copper(II) telluride (P-3m1, No. 164)
functional: r2SCAN meta-GGA
bulk modulus B_0: 24 GPa

rhombohedral germanium monoselenide (R3m, No. 160)
functional: DD-r²SCANH with spin-orbit coupling
offset of the lowest direct gap above the band gap computed with DD-r²SCANH: 0.07 eV

indium vanadate (Cmcm, No. 63)
functional: r²SCAN+U
shear modulus μ: 45 GPa
modulus of elasticity: 115 GPa

Sm3Os4Ge13 (Pm-3n, No. 223), (211) surface plane
functional: r2SCAN meta-GGA
γ_surf: 1.3 J/m²